A surface Mo atom (bonded to H, O and 10 Mo, and to Cl of the adsorbate; 1.1 Å below the adsorbate-free surface's top heavy atom) beside reacted HCl (split into Cl (on Mo) and H (on Mo)) on Mo(110)-(2×1) with 0.5 ML of O in threefold hollow sites (surface coverage 0.89 nm⁻²) was studied in RPBE ΔSCF on r²SCAN+rVV10 geometries (remark: other products may be lower), where its core-level Mo 3d5/2 binding energy (from the Fermi level, calibrated to one measured line) equals 228.23 eV and its core-level Mo 3d5/2 binding-energy shift (relative to the substrate's own line) equals 0.33 eV.